Calculated properties

methylated a-SiO₂ slab modeling SiOCH, bearing 2.8 Si-CH₃ groups and 1.4 OH groups per nm², reaction O-H* + SiMe2(tBu)(NMe2) → O-SiMe2(tBu)* + HNMe2 (SiMe2(tBu)(NMe2) = (tert-butyl)(dimethylamino)dimethylsilane), 1.45 nm² slab cell, gas phase at 10 Pa by transition-state theory on rev-vdW-DF2//r2SCAN+rVV10 (remark: this method missed its lab check on sticking probabilities; one patch of a glass that a learned potential made; the slab may have a lower form) => Arrhenius activation energy referenced to the adsorbed state at 250 °C 0.66 eV, decadic logarithm of the rate coefficient in s⁻¹ for reaction out of the adsorbed state at 250 °C 5.1, common logarithm of the rate coefficient for the reverse process (per second) at 250 °C -1.2, base-10 logarithm of the reactive sticking coefficient, 250 °C -7.1
amorphous InZnO_x (In/Zn = 2/1), hydroxyl's H at interstitial H (charge +1) by HSE06 on r2SCAN geometries (remark: such values missed their lab check, which had only other elements; a learned potential made the glass; some sites include a lasting rearrangement of the glass) => ²H C_Q magnitude (mean of 8 sites) 0.231 MHz, minimum magnitude of the ²H quadrupolar coupling constant C_Q over 8 sites 0.166 MHz, ²H nuclear quadrupole coupling constant C_Q (absolute value, maximum over 8 sites) 0.261 MHz, site-to-site variation in the absolute ²H quadrupole coupling constant C_Q (1σ, 8 sites) 0.032 MHz
unimolecular decomposition of GeFI₂(g) to GeI₂(g) and F(g) by r2SCAN-D4//ωB97X-D3(BJ) (remark: not checked against measurements) => bond dissociation energy (BDE) at 0 K 3.60 eV
an isolated pair of neutral Si and W atoms, lowest electronic state found, spin-unrestricted by scalar-relativistic LDA (remark: unlike r2SCAN's) => number of unpaired electrons (nα − nβ) at r = 1 Å 0.00, number of unpaired electrons (nα − nβ) at r = 1.3 Å 2, number of unpaired electrons (nα − nβ) at r = 2.2 Å 2
diamond cubic Si, substitutional germanium next to interstitial carbon, charge -1, spin 1/2, about Cs symmetry, nucleus: Si with 4 Si at 2.37 to 2.44 Å, 3.37 Å from the atom with the most spin by DD-PBE0 on HSE06 geometries => spin density integrated over the atom's Voronoi cell 0.037 electrons
the gas-phase reaction RhHCl2 → RhCl + HCl by CCSD(T)//PBE0-D3(BJ) (remark: not checked against measurements; a ground state's spin is unsure; spin-orbit coupling is treated only roughly; a large T1 diagnostic; the program warned about an electronic state) => enthalpy change of the reaction at 298 K 86.2 kJ/mol
pristine Mo(110), reaction C4H10O3P* + H2O → BuPO3H2 + OH* at a full inhibitor layer of butylphosphonic acid (bound by BuPO3H2 → PC4H10O3* + ½ H2; 5.9 per nm²), 1.54 nm² supercell by r2SCAN+rVV10 => q_Bader of the reacting H atom at the transition state 0.65 e
hexagonal NbSi₂ in P6₂22, Nb_Si–V_Si defect complex by DFT-r2SCAN (remark: this method missed its lab check on diffusion in compounds) => effective defect formation energy in the stoichiometric compound at 300 °C 4.40 eV
In-Ga-Zn oxide (amorphous, 2:3:1 metal atomic ratio), Ga atom (neighbours O at 1.84, 1.86, 1.94 and 1.96 Å; nearest metal In at 2.99 Å; 2.01 Å from the defect) at an O vacancy (charge +1; the missing O was bonded to 1 In and 2 Ga; nearest metals Ga at 1.8 Å, Ga at 2.0 Å, In at 2.3 Å, Ga at 3.4 Å and Zn at 3.6 Å) by HSE06 on r2SCAN geometries (remark: a learned potential made the glass; this form is never the stable one in HSE06) => s-projected atomic spin population (PAW sphere) 0.010 electrons, p-projected spin density integrated over the atomic PAW sphere 0.017 electrons, d component of the site-projected spin magnetisation (PAW sphere) 0.009 electrons
dissociative ionization of gas-phase C₂F₅CH₂OH by electron impact to give CF₃CF₂CHOH⁺ + H + 2e⁻, parent molecule: 2,2,3,3,3-pentafluoro-1-propanol by PBE0-D3(BJ)//ωB97X-D3(BJ) => Eth (thermochemical, 0 K) 12.08 eV
reaction Mo(N(CH3)2)4(g) + 2 SiH3N(CH3)2(g) → MoSi2(s) + 6 CH3NCH2(g) + 6 H2(g) by CCSD(T) with measured sublimation enthalpies and rev-vdW-DF2's formation energy of the solid => ΔrH(298 K) 2.71 eV
elementary step Cp2ScCl_ads + Al(CH₃)₂Cl_ads → Cp2Sc_ads + Al(CH₃)₂Cl₂_ads on the Al/Sc-terminated (111) facet of Al₃Sc by r2SCAN+rVV10//rev-vdW-DF2 (remark: this method puts whole depositions too far uphill) => energy change of the surface reaction, each species adsorbed on its own 0.43 eV
amorphous GaZnO_x (Ga/Zn = 2/1), O atom (bonded to 3 Ga and 1 Zn; to 3 Ga without the defect; 2.45 Å from the defect) at interstitial H (charge -1; as H on metal; nearest metals Ga at 1.7 Å, Ga at 1.8 Å, Ga at 3.2 Å, Ga at 3.3 Å and Ga at 3.6 Å) by DFT-r2SCAN (remark: not checked against measurements; a learned potential made the glass; usually not the lowest form at this charge; includes a lasting rearrangement of the glass; without the cell's charged background, about 0.2 eV higher per unit of positive charge; with the core hole its sign may differ) => O 1s XPS binding energy shift (initial-state approximation) referenced to the mean of all O sites in the defect-free film -0.29 eV, O 1s binding energy shift without final-state effects, relative to the same atom in the absence of the defect -0.57 eV
aqueous reaction HF + C6H15FSi4 (SMILES F[Si]12C[SiH]3C[SiH](C[SiH](C3)C1)C2) → C6H16F2Si4 (SMILES C[SiH]1C[SiH]2C[SiH](C1)C[Si](F)(F)C2), 1 mol dm⁻³ in pure water, undissociated forms, no explicit solvent by ωB97M-V/C-PCM//B3LYP-D4 (remark: checked against only a few measurements) => free energy of reaction ΔGr (T = 25 °C) -96.0 kJ/mol
gas-phase reaction Hf(CH3O)(MeCp)2(CH3) + C6H5OH → Hf(OC6H5)(MeCp)2(CH3) + CH3OH, second reactant: a molecular model of a phenolic hydroxyl; surface modeled: an oxidised carbon mask, or a resist by transition-state theory with Eckart tunneling on ωB97M-V//ωB97X-D3(BJ) (remark: not checked against measurements; overstated, as the saddle lies below the reactants) => log10 k at 100 °C (high-pressure limit, k in cm³ molecule⁻¹ s⁻¹) -16.1, log10 k at 200 °C (high-pressure limit, k in cm³ molecule⁻¹ s⁻¹) -16.3, log10 k at 300 °C (high-pressure limit, k in cm³ molecule⁻¹ s⁻¹) -16.4, log10 k at 400 °C (high-pressure limit, k in cm³ molecule⁻¹ s⁻¹) -16.5
gas-phase ligand-exchange reaction SiH(CH₃)₃ + SiH₂Cl₂ → SiHCl(CH₃)₂ + SiH₂ClCH₃ by transition-state theory with Eckart tunneling on CCSD(T)//ωB97X-D3(BJ) (remark: not checked against measurements) => log10 k at 100 °C (high-pressure limit, k in cm³ molecule⁻¹ s⁻¹) -48.8, log10 k at 200 °C (high-pressure limit, k in cm³ molecule⁻¹ s⁻¹) -41.7, log10 k at 300 °C (high-pressure limit, k in cm³ molecule⁻¹ s⁻¹) -37.0, log10 k at 400 °C (high-pressure limit, k in cm³ molecule⁻¹ s⁻¹) -33.7